Li2I3 (R-3c, rhombohedral)
functional: AM05
remark: doubtful: it includes the strain energy of another functional's geometry
formation energy: -0.88 eV/atom

TaVS2Se2 (P3m1, trigonal)
functional: PET-OMat-S (machine-learned potential)
remark: doubtful: it includes the strain energy of another functional's geometry
formation energy: -0.83 eV/atom

TiTaRuAl (Pmmm, orthorhombic)
functional: DFT-PBEsol
formation energy: -0.36 eV/atom

Ga2PCl (P3m1, trigonal)
functional: DFT (LDA)
formation energy: -0.30 eV/atom